Simulation summary

| Crystal | Symmetry | Method | Shear modulus [GPa] | Young's modulus (Y) [GPa] |
|---|---|---|---|---|
| CuCo2O4 | P21/c | r2SCAN+U | 108 | 272 |
| Be3NiTi4 | Im-3m, no. 229 | r2SCAN meta-GGA | 75.1 | 191 |
| Ta4Nb2C5 | C2/m | r2SCAN meta-GGA | 179 | 440 |
| FeSc4Se | Pnma, no. 62 | r2SCAN meta-GGA | 30 | 77 |
| FeLi2O3 | C2/c, no. 15 | r2SCAN+U | 91 | 218 |
| O4TaTi | I4_1md, no. 109 | r2SCAN+U | 102 | 266 |
| BrF5 | P2_1/c, no. 14 | r2SCAN+rVV10 | 8 | 20 |
| F6FeMo | P2/c, no. 13 | r2SCAN+U | 28 | 71 |
| Co3NiU4 | Pmm2, no. 25 | r2SCAN meta-GGA | 70 | 181 |
| ordered Ga0.5Al0.5As0.5P0.5 | R3m, no. 160 | r2SCAN meta-GGA | 50 | 124 |
| OSZr | P2_13, no. 198 | r2SCAN+rVV10 | 59 | 157 |
| CrTc2W | Fm-3m, no. 225 | r2SCAN meta-GGA | 124 | 324 |
| Be6AsP3 | I41md | r2SCAN meta-GGA | 73 | 174 |
| Cd3CuO4 | C2/m, no. 12 | r2SCAN+U | 49 | 131 |
| AcGe3V | P6_3/mmc, no. 194 | DFT (PBEsol) | 74 | 180 |
| IrReTi2 | Fm-3m, no. 225 | r2SCAN meta-GGA | 133 | 338 |